First-principles data

Q: What does r²SCAN give for Nb2Ni3RhZn2 (Pn-3m)?
A: The shear modulus is 31 GPa and the Young's modulus is 87 GPa.